First-principles data

When a C atom (bonded to 3 H and N; C-N 1.41 Å; one of 2 alike) of intact adsorbed SiMe2(NMe2)2 on O-precovered Ru(0001) (0.25 ML, hcp sites, 2×2) (at a coverage of 0.99/nm²) is calculated with r2SCAN on r2SCAN+rVV10 geometries, the atoms-in-molecules (AIM) charge on C in the ground state is 0.41 e, the QTAIM charge of C in the presence of the core hole, including the hole's charge is -0.73 e and the extra electrons in the adsorbate's Bader volumes with the core hole relative to the ground state (overestimate of charge transfer) is 0.48. When a Zn atom (neighbours O at 1.93, 2.12 and 2.18 Å; H at 1.56 Å; nearest metal Ga at 3.01 Å; 1.56 Å from the defect) at interstitial H (charge -1; as H on metal; nearest metals Zn at 1.6 Å, Ga at 2.6 Å, Ga at 2.7 Å, Ga at 3.1 Å and Ga at 3.1 Å) in amorphous InGaZnO_x (In/Ga/Zn molar ratio 2/3/1) is calculated with LAK ΔSCF on r2SCAN geometries (remark: not checked against measurements; a learned potential made the glass; usually not the lowest form at this charge; without the cell's charged background, about 0.2 eV higher per unit of positive charge), the Zn 2p core-level binding energy shift relative to the Zn average in the defect-free film is 0.20 eV. We ran HSE06 on interstitial phosphorus (Pᵢ) in ordered PbZr₀.₅Ti₀.₅O₃ [No. 160] (μi = μi(pure element) for every species) (remark: a lower state may be missing; an unsure finite-size correction; not checked against measurements) and found that its midgap formation energy is 0.73 eV, its most stable charge state with the Fermi level at midgap is 5 e and its defect formation energy of the +5 charge state for EF at the valence band edge is -9.09 eV. We ran HSE06 at r2SCAN's lattice on a substitutional carbon dopant complexed with interstitial fluorine (C_Si–Fᵢ) in silicon (charge -1, Cs but nearly C2v symmetry, local vibrational mode: the highest of 3) and found that its harmonic mode frequency ω (64-site supercell, Brillouin zone sampled at one point) is 663 1/cm. We ran harmonic transition-state theory on optB88-vdW//rev-vdW-DF2 on the reaction Rh(CH3C(O)CHC(CH2)O)* → Rh* + CH3C(O)CHC(CH2)O* on Si-terminated MnP-type RhSi(011) (axes b < a < c) (remark: the same calculation in rev-vdW-DF2 missed its lab check on barriers) and found that its log10 of the forward rate constant in s⁻¹ at 200 °C is 2.0, its log10 of the forward rate constant in s⁻¹ at 300 °C is 3.9, its log10 of the forward rate constant in s⁻¹ at 400 °C is 5.3 and its log10 kb (s⁻¹ per site, unit coverages) at 300 °C is 4.0. When gaseous TiF4⁻ (doublet, anion of: titanium tetrafluoride) is calculated with ωB97X-D3(BJ), the central atom–ligand distance d(Ti–F) is 1.865 Å, the θ_min(F–Ti–F) is 103 ° and the maximum F–Ti–F valence angle is 123 °. When YPtAs [No. 194] (r2SCAN-relaxed structure) is calculated with r2SCAN + SOC, the Fermi velocity averaged over the Fermi surface is 5.50 ×10⁵ m/s. We ran rev-vdW-DF2 on the conversion of adsorbed IrF₆ and adsorbed boron into adsorbed IrF₅ and adsorbed BF on Ir(211) (remark: this method puts whole depositions too far uphill) and found that its ΔE of reaction with adsorbates at infinite separation is -2.51 eV.